Computed values

attack of O* on Ir(acac)* forming Ir(CH3C(O)CHC(CH2)O)* and OH* on iridium (100), acac: acetylacetonate by harmonic transition-state theory on optB88-vdW//rev-vdW-DF2 (remark: the same calculation in rev-vdW-DF2 missed its lab check on barriers) => log10 k_fwd (s⁻¹ per site, unit coverages) at 200 °C 3.6, log10 k_fwd (s⁻¹ per site, unit coverages) at 300 °C 5.2, log10 k_fwd (s⁻¹ per site, unit coverages) at 400 °C 6.3, log10(k_rev/s⁻¹) at 300 °C, per site at unit coverages 0.9
reaction Mo(PhEt)2* → Mo(PhEt)* + PhEt* on Mo(110) precovered with 9.1 O per nm², 1.75 nm² cell, PhEt: ethylbenzene by harmonic transition-state theory on RPBE//rev-vdW-DF2 (remark: includes a transfer of charge that depends on the cell, and is probably overstated; the path may rise further; only an estimate, as no saddle converged; may be too fast, as any rise to the separated fragments isn't counted) => log10(k_f/s⁻¹) at 200 °C -7.7, log10(k_f/s⁻¹) at 300 °C -4.2, log10(k_f/s⁻¹) at 400 °C -1.6